DFT results

Within r2SCAN+rVV10, a short-circuited TaN(111)/Hf0.5Zr0.5O2(001)/TaN(111) capacitor with a polar Pca2_1 film and Ta-terminated electrodes (8 cation planes thick, ordered alloy, rock-salt TaN strained to fit the film, abrupt single-domain model, polarization counted from cubic fluorite, with 1/2 O removed and 1/2 F added for each outermost cation at its top interface, polarized toward the top interface, at the interface that the polarization points toward) (remark: not checked against measurements; an electrode reconstructed) is found to have an areal density of contacts from the film's Zr to the electrode's Ta of 13.9 per nm², a shortest length of contacts from the film's Zr to the electrode's Ta of 2.90 Å, a mean length of contacts from the film's Zr to the electrode's Ta of 3.26 Å, an areal density of contacts from the film's Hf to the electrode's Ta of 15.1 per nm², a shortest length of contacts from the film's Hf to the electrode's Ta of 2.98 Å and a mean length of contacts from the film's Hf to the electrode's Ta of 3.37 Å.